Simulation summary

* first intermediate in the aqueous oxidation of the Ga-P bond of Ga(OH)2(H2O)-PH2 (a cluster model of GaP) by H2O2 with H3O⁺, 3 further explicit waters, etchant at 1 mol/L, its parts already together, multistep oxidation; at this point: with the bond whole and no new group other than water on the metal: ωB97M-V/SMD//B3LYP-D4 Ga-P Wiberg bond order (bond to the leaving group) 0.67, intrinsic atomic orbital charge on the central Ga 1.18 e, intrinsic atomic orbital charge on the leaving P 0.32 e